formula, space group, system, method, result
KLiPdCl6, P312, -2.4% biaxial strain in the (11-20) plane, DD-RSH-CAM, calculated E_g (direct) 4.255 eV
spinel Hf3N4, -, -, r²SCAN, lowest ω_opt(Γ) (< 0 if imaginary) 67.92 cm-1; average lattice thermal conductivity at 300 K 13.80 W/(m·K); average κ_L at 300 K (isotopically pure) 13.87 W/(m·K)